First-principles data

We ran r²SCAN+rVV10 on the reaction Mg-O-H* + SiMe3(NMe2) → Mg-O-SiMe3* + HNMe2 (next cycle's ligand exchange; following O-H* + MgCp2 → O-Mg(C5H5)* + CpH and then O-Mg(C5H5)* + H2O → O-Mg(OH)* + CpH; the grafted Mg is bonded to two O and one OH of the surface) on hydroxylated α-cristobalite SiO2(101) (single silanols, 4.9 OH/nm²) (1.63 nm² surface cell) (remark: the reference surface relaxed to a lower form; the saddle covers only part of the step; the starting fragment isn't quite the equation's) and found that its TS bond length of the new H-N bond is 1.02 Å, its TS bond length of the new Si-O bond is 1.85 Å, its TS bond length of the scissile O-H bond is 2.26 Å and its TS bond length of the scissile Si-N bond is 2.08 Å.